First-principles data

With PBEsol on r2SCAN+rVV10 geometries, we obtain for the 7-cation-layer free-standing (0001) slab of hexagonal wurtzite ZnO (P63mc) (2×2 cell, with 2 × (OH⁻ added on the positive face and H⁺ added on the negative face), doped with 2 N for O and 1 O vacancy per 36 Å² cell, dopants in the outermost cation layer at the polarization's negative face) (remark: the same calculation in r2SCAN+rVV10 missed its lab check; unsure, as the film's gap is nearly or fully closed in r2SCAN+rVV10 with the dopants in the middle) an energy change on dopant segregation from the middle of the slab (negative if energetically preferred) of -1.170 eV per N.